Computed values

wurtzite AlN [P63mc], Li on Al's site next to S on N's site, charge +2, spin 3/2, about C3v symmetry, nucleus: Al with 3 N at 1.85 to 1.86 Å and 1 S at 2.27 Å, 3.21 Å from the atom with the most spin, mean of 3 alike by PBEsol on HSE06 geometries (remark: the ground state is unsure) -> quadrupole coupling eQVzz/h of ²⁷Al 12.7 MHz, net spin on the atom (in its Voronoi cell) 0.013 electrons
alpha-alumina [R-3c], Ga(Al)–O(i) center, charge +1, spin 1/2, about C1 symmetry, nucleus: Al with 6 O at 1.80 to 2.03 Å, 2.77 Å from the atom with the most spin by r2SCAN on HSE06 geometries -> quadrupole coupling eQVzz/h of ²⁷Al 4.53 MHz, net spin on the atom (in its Voronoi cell) 0.001 electrons